DFT results

| crystal | space group | case | functional | remark | result |
|---|---|---|---|---|---|
| GdSnAl3 | I4mm | on the lattice of GdGaAl3 | HSE03 | - | electronic density of states near the Fermi level (within about 0.2 eV) 0.356 states/eV per atom; DOS spin polarization near EF 15.20 %; maximum local spin moment 7.170 μB |
| PdGa | Pm-3m | - | optB88-vdW | - | electronic density of states near the Fermi level (within about 0.2 eV) 0.332 states/eV per atom; avg. Fermi velocity vF 8.866 10⁵ m/s |
| PtBi2 | Fm-3m | - | DFT (r2SCAN) | - | electronic density of states near the Fermi level (within about 0.2 eV) 0.342 states/eV per atom; polycrystalline shear modulus in the Voigt-Reuss-Hill approximation 24.83 GPa; Hill-averaged Young's modulus 68.47 GPa; c11 151.8 GPa; c12 65.24 GPa; c44 16.81 GPa |
| NiRhNb | I4mm | on the lattice of NbRhAu | revTPSS | - | electronic density of states near the Fermi level (within about 0.2 eV) 0.677 states/eV per atom; avg. Fermi velocity vF 2.976 10⁵ m/s |
| AgZr4Hf | P4/mmm | - | WC | - | electronic density of states near the Fermi level (within about 0.2 eV) 1.142 states/eV per atom |
| Mn3CoB2 | Fmm2 | on the lattice of PdMn3B2 | hybrid DFT (HSE06) | - | electronic density of states near the Fermi level (within about 0.2 eV) 0.146 states/eV per atom; DOS spin polarization near EF 60.51 %; maximum local spin moment 3.779 μB |
| Ru4Sr2Si3Ge | Amm2 | - | optB86b-vdW | - | electronic density of states near the Fermi level (within about 0.2 eV) 0.389 states/eV per atom |
| trigonal BaSi2 | P-3m1 | +1.8% shear strain between [0001] and [1-100] | DFT (r2SCAN) | - | electronic density of states near the Fermi level (within about 0.2 eV) 0.280 states/eV per atom; avg. Fermi velocity vF 5.685 10⁵ m/s; direction-averaged Drude plasma frequency 3.402 eV; direction-averaged resistivity scaling figure of merit (ρ0λ) 28.45 10⁻¹⁶ Ω m²; strain-induced change in total energy 1.319 meV per atom; shear stress 0.907 GPa |
| Ru2NiGa | P4/mmm | - | OFR2 | - | electronic density of states near the Fermi level (within about 0.2 eV) 0.910 states/eV per atom; avg. Fermi velocity vF 3.712 10⁵ m/s |
| Sn3CuO4 | Pmm2 | - | hybrid DFT (HSE06) | - | electronic density of states near the Fermi level (within about 0.2 eV) 0.146 states/eV per atom |
| Mo4Nb3Ta | Pmmm | - | DFT (r2SCAN) | - | electronic density of states near the Fermi level (within about 0.2 eV) 0.590 states/eV per atom |
| WBaAs3 | C2/m | at 3 GPa | hybrid DFT (HSE06) | - | electronic density of states near the Fermi level (within about 0.2 eV) 0.233 states/eV per atom |
| copper germanium sulfide (Cu2GeS3) | Imm2 | -1.2% uniaxial strain along [001] | DFT (r2SCAN) | - | electronic density of states near the Fermi level (within about 0.2 eV) 0.068 states/eV per atom; strain-induced change in total energy 0.482 meV per atom; uniaxial tensile stress (negative in compression) -0.684 GPa |
| Ru3MoSi2 | P4/mmm | - | DFT (LDA) | - | electronic density of states near the Fermi level (within about 0.2 eV) 0.409 states/eV per atom |
| TiTa4Mo | C2/m | - | DFT-PBEsol | - | electronic density of states near the Fermi level (within about 0.2 eV) 1.312 states/eV per atom; polycrystalline shear modulus in the Voigt-Reuss-Hill approximation 64.26 GPa; Hill-averaged Young's modulus 174.0 GPa; VRH Poisson's ratio 0.354; speed of sound (longitudinal, polycrystalline) 4.484 km/s; aggregate shear-wave velocity VS 2.133 km/s |
| Pd2LaMgGe | I-4m2 | - | rev-vdW-DF2 | - | electronic density of states near the Fermi level (within about 0.2 eV) 0.698 states/eV per atom |
| CuAgBaAs2 | I-4m2 | on the lattice of BaMgCuAs2 | hybrid DFT (HSE06) | doubtful: it relaxed to a cell whose proportions differ from the given one's by over 8% | electronic density of states near the Fermi level (within about 0.2 eV) 0.398 states/eV per atom |
| Ta2Nb | Fd-3m | - | SCAN | - | electronic density of states near the Fermi level (within about 0.2 eV) 1.153 states/eV per atom |
| Ni2ZrSi2 | I4/mmm | - | WC | - | electronic density of states near the Fermi level (within about 0.2 eV) 0.584 states/eV per atom |
| MoNb2Hf | P4/mmm | +3% shear strain between [001] and [100] | DFT-PBEsol | - | electronic density of states near the Fermi level (within about 0.2 eV) 1.195 states/eV per atom; avg. Fermi velocity vF 4.284 10⁵ m/s; strain-induced change in total energy 1.986 meV per atom; shear stress 1.173 GPa |
| Bi2Hf3 | R-3m | - | DFT (LDA) | - | electronic density of states near the Fermi level (within about 0.2 eV) 0.529 states/eV per atom |
| Ga3Ag2Ca | P6/mmm | on the lattice of CaCu2Ga3 | BEEF-vdW | - | electronic density of states near the Fermi level (within about 0.2 eV) 0.260 states/eV per atom |
| In3Al2N4As | R3m | -3% biaxial strain in the (10-10) plane, other dimensions held | MS-B86bl | - | electronic density of states near the Fermi level (within about 0.2 eV) 0.046 states/eV per atom |
| SrPbP | P4/nmm | at 4.5 GPa | DFT-PBEsol | - | electronic density of states near the Fermi level (within about 0.2 eV) 0.243 states/eV per atom |